Computed values

Ni<sub>3</sub>P<sub>2</sub>O<sub>8</sub> (#2) by r²SCAN+U -> nearest-neighbour bond length d(P–O) 1.52 Å, nearest-neighbour bond length d(Ni–O) 1.98 Å
kappa-Re<sub>4</sub>Zr<sub>9</sub>B by r2SCAN -> interband imaginary permittivity ε″ at 0.5 eV 64, interband imaginary permittivity ε″ at 0.75 eV 57, interband imaginary permittivity ε″ at 1 eV 47, interband imaginary permittivity ε″ at 1.25 eV 36, interband imaginary permittivity ε″ at 1.5 eV 29, interband imaginary permittivity ε″ at 2 eV 28
Zn<sub>4</sub>CuY (#51) by r2SCAN -> number of electrons in occupied 4d states per Y atom 2.8, normalized first moment of the occupied Y 4d projected density of states about E<sub>F</sub> -1.99 eV, number of electrons in occupied 3d states per Cu atom 9.8, normalized first moment of the occupied Cu 3d projected density of states about E<sub>F</sub> -3.53 eV, number of electrons in occupied 3d states per Zn atom 10, normalized first moment of the occupied Zn 3d projected density of states about E<sub>F</sub> -7.36 eV
Gd3PdAl3Ge2 (P-62m) by r2SCAN -> nearest-neighbour bond length d(Pd–Al) 2.68 Å, nearest-neighbour bond length d(Al–Ge) 2.77 Å, nearest-neighbour bond length d(Gd–Pd) 2.91 Å